Calculated properties

Ba<sub>2</sub>MgAg<sub>2</sub> [P4/mbm] by r²SCAN => DOS at the Fermi level 0.71 per eV per atom
Zr<sub>2</sub>Rh<sub>2</sub>In<sub>3</sub> [C2/m] by r²SCAN => DOS at the Fermi level 0.53 per eV per atom
Ta2NbMo5 [I4/mmm] by r²SCAN => DOS at the Fermi level 0.50 per eV per atom
Ca<sub>6</sub>Ge<sub>5</sub>N<sub>2</sub> [Pmmn] by r²SCAN => DOS at the Fermi level 0.11 per eV per atom
Zr<sub>3</sub>NiPt<sub>2</sub>Zn<sub>3</sub> [P-62m] by r²SCAN => DOS at the Fermi level 0.60 per eV per atom
Sc<sub>4</sub>AuGeC<sub>2</sub> [P-6m2] by r²SCAN => DOS at the Fermi level 0.33 per eV per atom
YMg<sub>2</sub>Pt<sub>9</sub> [R-3m] by r²SCAN => DOS at the Fermi level 0.68 per eV per atom
ThRhSiH [P4/nmm] by r²SCAN => DOS at the Fermi level 0.37 per eV per atom
ScZr<sub>2</sub>Ga<sub>6</sub> [P6/mmm] by r²SCAN => DOS at the Fermi level 0.34 per eV per atom
La<sub>4</sub>Ni<sub>2</sub>Ag [Cmcm] by r²SCAN => DOS at the Fermi level 0.80 per eV per atom
La<sub>6</sub>Fe<sub>9</sub>Al<sub>4</sub>As [I4/mcm] by r²SCAN => DOS at the Fermi level 0.80 per eV per atom
Ca3Ga9Ge2 [Immm] by r²SCAN => DOS at the Fermi level 0.33 per eV per atom
BaPd<sub>5</sub>Al<sub>2</sub> [Immm] by r²SCAN => DOS at the Fermi level 0.28 per eV per atom
HfNi<sub>2</sub>Cu [I4/mmm] by r²SCAN => DOS at the Fermi level 0.39 per eV per atom
Ba<sub>3</sub>Pt<sub>4</sub>Zn<sub>2</sub>In<sub>2</sub> [P-3m1] by r²SCAN => DOS at the Fermi level 0.35 per eV per atom
Ca2ScRhO6 [P21/c] by r²SCAN => DOS at the Fermi level 0.35 per eV per atom
Hf4CuZn [P4/mmm] by r²SCAN => DOS at the Fermi level 0.57 per eV per atom
Tl2AgCuSe4 [I-4] by r2SCAN+rVV10 => DOS at the Fermi level 0.015 per eV per atom
Pt<sub>5</sub>ZnGe [P4/mmm] by r²SCAN => DOS at the Fermi level 0.61 per eV per atom
Zr<sub>4</sub>MnRu<sub>3</sub> [P4/mmm] by r²SCAN => DOS at the Fermi level 0.50 per eV per atom
Ag2ZnF5 [Cmcm] by r²SCAN => DOS at the Fermi level 0.23 per eV per atom
La2Ir3ZnAl4 [P-4m2] by r²SCAN => DOS at the Fermi level 0.71 per eV per atom
Ca<sub>2</sub>PtAl<sub>3</sub> [P6<sub>3</sub>/mmc] by r²SCAN => DOS at the Fermi level 0.39 per eV per atom
Cu<sub>2</sub>IrO<sub>6</sub> [Pnnm] by r²SCAN => DOS at the Fermi level 0.51 per eV per atom
Zr<sub>5</sub>Sn<sub>3</sub>Si [P6<sub>3</sub>/mcm] by r²SCAN => DOS at the Fermi level 0.52 per eV per atom
Ni<sub>3</sub>Mn(PO<sub>4</sub>)<sub>4</sub> [Pm] by r2SCAN+U => DOS at the Fermi level 0.088 per eV per atom
Ta<sub>2</sub>AlC MAX phase by r²SCAN => DOS at the Fermi level 0.31 per eV per atom
Sc5TiPt6 [Immm] by r²SCAN => DOS at the Fermi level 0.70 per eV per atom
MgAg<sub>4</sub>Zn<sub>2</sub>Ga<sub>2</sub> [C2/m] by r²SCAN => DOS at the Fermi level 0.26 per eV per atom
Pd<sub>5</sub>Ag<sub>2</sub>Bi<sub>2</sub> [C2/m] by r²SCAN => DOS at the Fermi level 0.56 per eV per atom
MnNiIr<sub>2</sub> [I4/mmm] by r²SCAN => DOS at the Fermi level 0.80 per eV per atom
TaW<sub>2</sub>Mo [Imm2] by r²SCAN => DOS at the Fermi level 0.37 per eV per atom